Simulation summary

At the DFT (r2SCAN) level, a (001)-oriented surface of powellite (calcium molybdate) (11.3 Å film) shows an average nearest-neighbor distance of 1.879 Å, a film thickness t from the outermost nuclear positions of 10.41 Å and a shortest nearest-neighbor distance of 1.752 Å.

At the DFT (r2SCAN) level, the (100) Ga3MgPt surface [#107] (7.6 Å film) shows an average nearest-neighbor distance of 2.524 Å, a film thickness t from the outermost nuclear positions of 7.695 Å and a shortest nearest-neighbor distance of 2.386 Å.

According to DFT (PBEsol), a (110) surface slab of vanadium dioxide (about 13 Å thick, with Se for the outermost O) has an average nearest-neighbor distance of 1.915 Å, a thickness between the outermost atoms of 14.02 Å and a substituent–host nearest-neighbor distance in the film of 2.453 Å.

At the hybrid DFT (HSE06) level, the (100) Al2GaInP4 surface [#121] (8.4 Å film) shows an average nearest-neighbor distance of 2.378 Å, a film thickness t from the outermost nuclear positions of 8.056 Å and a shortest nearest-neighbor distance of 2.268 Å.

At the hybrid DFT (HSE06) level, the (100) Bi2MgSr2 surface [#36] (7.3 Å film) shows an average nearest-neighbor distance of 3.065 Å, a film thickness t from the outermost nuclear positions of 5.418 Å and a shortest nearest-neighbor distance of 2.861 Å.

At the hybrid DFT (HSE06) level, the (110) surface of TiGeO4 [C2/m] (10.5 Å film) shows an average nearest-neighbor distance of 1.842 Å, a film thickness t from the outermost nuclear positions of 9.331 Å and a shortest nearest-neighbor distance of 1.768 Å.

At the r2SCAN+D3(BJ) level, an atomically thin sheet of InSSb [#12] (1 layer) shows an average nearest-neighbor distance of 2.621 Å, a thickness between the outermost atoms of 3.150 Å, a length of lattice vector a of 3.995 Å and a b lattice parameter of 7.865 Å.

According to DFT (r2SCAN), the (001) C5Ta3Zr2 surface [#139] (11.3 Å film) has an average nearest-neighbor distance of 2.214 Å, a film thickness t from the outermost nuclear positions of 8.907 Å and a shortest nearest-neighbor distance of 2.190 Å.

At the DFT (r2SCAN) level, the (100) AgCuIn2Se4 surface [#121] (5.9 Å film) shows an average nearest-neighbor distance of 2.421 Å, a film thickness t from the outermost nuclear positions of 6.552 Å and a shortest nearest-neighbor distance of 2.348 Å.

According to r2SCAN+rVV10, a sheet of Mn2SnS6 [C2/m] (1 layer) has an average nearest-neighbor distance of 2.369 Å, a thickness between the outermost atoms of 2.853 Å, a length of lattice vector a of 3.471 Å and a b lattice parameter of 17.98 Å.

At the r2SCAN+rVV10 level, an atomically thin sheet of O3PdTe [#11] (1 layer) shows an average nearest-neighbor distance of 1.912 Å, a thickness between the outermost atoms of 4.329 Å, a length of lattice vector a of 3.840 Å and a b lattice parameter of 6.377 Å.

At the DFT (r2SCAN) level, the (100) GaNiZr4 surface [#97] (6.7 Å film) shows an average nearest-neighbor distance of 2.663 Å, a film thickness t from the outermost nuclear positions of 4.910 Å and a shortest nearest-neighbor distance of 2.572 Å.

According to DFT (r2SCAN), the (10-11) surface of Ta6Mo [R-3] (8.2 Å film) has an average nearest-neighbor distance of 2.702 Å, a film thickness t from the outermost nuclear positions of 7.343 Å and a shortest nearest-neighbor distance of 2.618 Å.

According to DFT (r2SCAN), the (11-20) C2P2TiV3 surface [#156] (4.6 Å film) has an average nearest-neighbor distance of 2.081 Å, a film thickness t from the outermost nuclear positions of 3.682 Å and a shortest nearest-neighbor distance of 1.940 Å.

According to DFT (r2SCAN), the (11-20) surface of Ta2C [P-31m] (10.7 Å film) has an average nearest-neighbor distance of 2.141 Å, a film thickness t from the outermost nuclear positions of 9.455 Å and a shortest nearest-neighbor distance of 2.058 Å.

At the hybrid DFT (HSE06) level, the (001) AlGa2InS6 surface [#15] (9.3 Å film) shows an average nearest-neighbor distance of 2.274 Å, a film thickness t from the outermost nuclear positions of 8.999 Å and a shortest nearest-neighbor distance of 2.208 Å.